First-principles data

orthorhombic TiVP (space group Pnma) by DFT-r2SCAN → mass density 5.34 g/cm3, energy above the convex hull of competing phases -149 meV per atom, cohesive energy per atom 5.43 eV/atom, electronic DOS g(E_F) 0.43 per eV per atom
cubic Li2TlIn (space group Fm-3m) by PBEsol with the coupling to phonons, with spin-orbit coupling → linear specific heat coefficient including spin-orbit effects 5.60 mJ/(mol K²)
tetragonal KHCl2 (space group I4/mcm) by DFT-r2SCAN → cell volume per atom 24 A^3/atom
cubic Sr2ScAsO6 (space group Fm-3m) by DFT-r2SCAN → mass density 5.45 g/cm3, energy above the convex hull of competing phases 28 meV per atom, cohesive energy per atom 5.64 eV/atom